Simulation summary

With GGA-PBEsol, we obtain for HfTi5N6 in No. 10 (-2.4% equibiaxial strain in (001)) a maximum first-shell bond length around hafnium of 2.161 angstrom and a strain perpendicular to the (001) plane of 1.836 %.
Calculations on HfTiIr2Si4 in No. 6 (-2% [010] uniaxial strain) with r²SCAN yield a maximum first-shell bond length around hafnium of 2.988 angstrom and a mean transverse strain ε_trans of 0.648 %.